Computed values

[r²SCAN+rVV10] Mo_Nb defect at the (11-20) 180° domain wall in R3c LiNbO3, Y-type domain wall, defect charge +1, position (0.5, 0.5, 0.5) referred to the paraelectric parent's rhombohedral cell, one defect per 82 Å² in the wall plane: min. Mo bond length (most stable DW site) = 1.79 Å, net atomic charge of Mo from Bader analysis, most stable site at the DW = 2.88 e, shortest bond length of Mo in the energetically favoured domain = 1.79 Å, QB(Mo), lower-energy domain = 2.88 e